First-principles data

## unpassivated β-Ga2O3 (010) surface, etch step PF3(g) → F (on 2 Ga) + PF2 (on 1 Ga and 1 O), with the surface's Ga-O parted (PF3 breaking its P-F bond), 1.37 nm² cell
r2SCAN+rVV10 results
remark: the saddle covers only a later part of the step; the surface is metastable, as it has a lower form
scissile F–P bond length in the transition structure: 1.89 Å